Mo1 S3 Se1 Sn1 (P3m1) (external pressure of 6 GPa) was studied in r2SCAN+rVV10, where its volume per atom equals 19.1 A^3/atom. Within DFT-LDA, WTe3O12 (Pmm2) (remark: doubtful: the average over energy may be far from the value at the Fermi level itself, and can even change the other way) is found to have a density of states within about 0.4 eV of the Fermi energy of 0.164 states/eV per atom. orthorhombic germanium monosulfide (Pnma) (uniaxial strain ε = +1% along [001]) was studied in rev-vdW-DF2, where its conduction-band effective mass equals 0.27 m_0. Within MACE-MPA-0 (machine-learned potential), Mo1 N2 Ti1 (P6_3/mmc) (biaxially strained by -1% in the (0001) plane) is found to have a volume per atom of 9.7 A^3/atom. antiperovskite Sc3InC was studied in PET-MAD-S 1.6 (machine-learned potential), where its heat of formation equals -0.84 eV atom⁻¹. Within DFT (PBEsol), Fe1 N3 Sr3 (P6_3/m) is found to have a volume per atom of 18.4 A^3/atom. Within PBEsol0, SnCdO2 (Cmc21) is found to have a theoretical E_gap of 1.78 eV. rhombohedral rubidium germanium iodide (biaxially strained by +3% in the (10-10) plane) was studied in DFT (PBEsol), where its average in-plane stress (σxx + σyy)/2 (tensile > 0) equals 0.638 GPa. C1 N2 Ta3 (Amm2) was studied in MS2 (remark: doubtful: the average over energy may be far from the value at the Fermi level itself, and can even change the other way), where its density of states within about 0.2 eV of the Fermi energy equals 0.218 states/eV per atom. CoIr2Si6 (P-3m1) was studied in vdW-DF, where its density of states within about 0.2 eV of the Fermi energy equals 0.330 states/eV per atom. Within PET-OMat-S (machine-learned potential), Ge1 O2 Sn1 (P4mm) is found to have a G_Hill of 32.06 GPa, a VRH Young's modulus of 74.10 GPa, an elastic stiffness constant C11 of 95.82 GPa, an elastic stiffness constant C12 of 79.23 GPa, an elastic stiffness constant C13 of -1.13 GPa and an elastic stiffness constant C33 of 43.46 GPa. ScGaN2 (P3m1) was studied in DFT (PBEsol), where its volume per atom equals 12.8 A^3/atom. Within DFT (PBE), Cd1 Mg1 O3 Zn1 (Imm2) (uniaxial ε_[100] = +3%, ε⊥ = 0) is found to have a lowest zone-centre optic mode frequency (negative when imaginary) of 82.97 cm^-1. Within WC, B4 Fe3 Ni1 (Pm) is found to have a density of states within about 0.2 eV of the Fermi energy of 0.580 states/eV per atom, a degree of spin polarisation around EF of -62.74 % and a largest atomic spin magnetic moment of 1.004 μ_B. Cd1 Pb1 Se2 (P4mm) (external pressure of 4 GPa) was studied in r2SCAN+rVV10, where its change in cell volume equals -11.04 %. Cd1 In4 Mg1 S8 (F-43m) was studied in r2SCAN meta-GGA, where its theoretical E_gap equals 2.09 eV. Ni1 Pt1 Ru2 (P3m1) (biaxially strained by -0.5% in the (0001) plane) was studied in optB88-vdW, where its average band velocity magnitude at EF equals 3.092 10⁵ m/s, its E_strained − E_unstrained equals 1.048 meV per atom and its average in-plane stress (σxx + σyy)/2 (tensile > 0) equals -2.442 GPa. Within r2SCAN meta-GGA, Al2 Bi1 La1 O6 (I-42m) is found to have a cell parameter a of 5.325 Å, a lattice constant c of 7.617 Å, a D_calc of 7.656 g/cc, an average distance from each atom to its closest neighbor of 2.021 Å, a shortest La–X distance (X in the first shell) of 2.513 Å and a maximum first-shell bond length around lanthanum of 2.861 Å. KTlCl2 (P-3m1) was studied in r2SCAN meta-GGA, where its conduction-band effective mass equals 0.47 m_0. Mg1 Se2 Zn1 (R3m) was studied in DFT (PBE), where its volume per atom equals 25.2 A^3/atom. F1 H1 Y1 (F-43m) (external pressure of 4 GPa) was studied in DFT (PBE) (remark: without LO-TO splitting), where its top zone-centre optical mode equals 978 cm^-1. Ni2Ge (P63/mmc) (at 20 GPa) was studied in DFT (PBEsol), where its volume per atom equals 10.5 A^3/atom. Within MACE-MPA-0 (machine-learned potential), Ba2 O6 Pb1 Zr1 (I4/m) (biaxially strained by +0.8% in the (001) plane) is found to have a volume per atom of 16.0 A^3/atom. As measured, Al2S3 (wurtzite) has a band gap of 4.1 eV (298 K). Within revPBE, aluminium sulfide (Al2S3) (R3) is found to have a theoretical E_gap of 1.72 eV. Within DFT-LDA, Br2 Cl3 F3 (Cm) (uniaxial strain ε = -2.4% along [010]) (remark: doubtful: it relaxed to a cell whose proportions differ from the given one's by over 8%) is found to have a harmonic average of the effective mass of holes over crystal directions of 2.461 m_0, an E_strained − E_unstrained of 0.979 meV per atom and a stress along the uniaxial loading direction (positive for tension) of -0.684 GPa. GeSi5N8 (I-4) was studied in HSE06@PBE, where its theoretical min. direct gap equals 5.510 eV. Within DFT (PBEsol), Se1 Te2 Zn3 (Imm2) is found to have a heat of formation of -0.48 eV atom⁻¹. NaBiS2 (R-3m) (+1% uniaxial strain along [11-20]) was studied in r2SCAN meta-GGA, where its volume per atom equals 24.0 A^3/atom. Al1 As1 In2 P2 (Imm2) (uniaxial ε_[010] = -3%, ε⊥ = 0) was studied in GLLB-SC, where its harmonic average of the effective mass of holes over crystal directions equals 0.265 m_0. Within MACE-MPA-0 (machine-learned potential), Ni1 Pd1 Rh4 S8 (F-43m) is found to have a heat of formation of -0.44 eV atom⁻¹. Within DFT (PBEsol), N3 Ti1 V1 Zr1 (P3m1) (+3% shear, axes [11-20] and [0001]) is found to have an average distance from each atom to its closest neighbor of 2.092 Å, a shortest V–X distance (X in the first shell) of 2.052 Å and a maximum first-shell bond length around vanadium of 2.123 Å. Within DFT (PBEsol), PbSc2ZrO6 (P21/c) is found to have a D_calc of 5.904 g/cc, an average distance from each atom to its closest neighbor of 2.085 Å, a cell parameter a of 9.841 Å, a lattice constant b of 5.034 Å, a lattice constant c of 5.501 Å and a lattice angle β of the conventional cell of 91.85 deg.